According to r²SCAN, an O atom (bonded to 1 In and 2 Ga; 3.18 Å from the defect) at an O vacancy holding one H (charge +1; as H on metal; the missing O was bonded to 1 In and 2 Ga; nearest metals Ga at 1.9 Å, Ga at 2.2 Å, In at 2.8 Å, In at 3.4 Å and In at 3.5 Å) in amorphous multicomponent oxide with In, Ga and Zn cations in a mole ratio of 3:1:1 (remark: not checked against measurements; a learned potential made the glass; without the cell's charged background, about 0.2 eV higher per unit of positive charge; with the core hole its sign may differ) has an initial-state O 1s core-level binding energy shift relative to the O average in the defect-free film of 0.28 eV and an O 1s BE shift (initial state only, same atom, defective minus pristine) of 0.02 eV.
At the r²SCAN level, an O atom (bonded to 4 Zn; 3.53 Å from the defect) at an O vacancy (charge 0; the missing O was bonded to 4 Zn; nearest metals Zn at 1.7 Å, Zn at 1.7 Å, Zn at 1.8 Å, Zn at 2.4 Å and Zn at 3.2 Å) in amorphous oxide of In and Zn in the atomic ratio 1:5 (remark: not checked against measurements; a learned potential made the glass; with the core hole its sign may differ) shows an initial-state O 1s core-level binding energy shift relative to the O average in the defect-free film of -0.37 eV and an O 1s BE shift (initial state only, same atom, defective minus pristine) of 0.07 eV.
According to r²SCAN, an O atom (bonded to 1 In and 2 Ga; 3.11 Å from the defect) at an O vacancy (charge 0; the missing O was bonded to 2 In and 2 Ga; nearest metals Ga at 1.7 Å, In at 1.9 Å, Ga at 2.6 Å, In at 2.7 Å and Ga at 3.6 Å) in amorphous multicomponent oxide with In, Ga and Zn cations in a mole ratio of 2:3:1 (remark: not checked against measurements; a learned potential made the glass; with the core hole its sign may differ) has an initial-state O 1s core-level binding energy shift relative to the O average in the defect-free film of -0.27 eV and an O 1s BE shift (initial state only, same atom, defective minus pristine) of -0.15 eV.
At the r²SCAN level, an O atom (bonded to 3 In and 1 Ga; 2.68 Å from the defect) at an O vacancy holding one H (charge -1; as H on metal; the missing O was bonded to 2 In and 1 Ga; nearest metals Ga at 1.6 Å, In at 1.9 Å, In at 2.4 Å, In at 3.1 Å and Ga at 3.1 Å) in amorphous In-Ga oxide (In:Ga = 2:1) (remark: not checked against measurements; a learned potential made the glass; metals trap two of the electrons, and in HSE06 such forms are almost never as stable as charge +1; without the cell's charged background, about 0.2 eV higher per unit of positive charge; with the core hole its sign may differ) shows an initial-state O 1s core-level binding energy shift relative to the O average in the defect-free film of 0.18 eV and an O 1s BE shift (initial state only, same atom, defective minus pristine) of 0.00 eV.